{"compound": "rhombohedral perovskite BiAlO3", "system": "element: Bi", "method": "PBEsol, harmonic", "DFT-PBEsol per-axis ⟨u²⟩^(1/2) of Bi at T = 298 K [Å]": 0.078}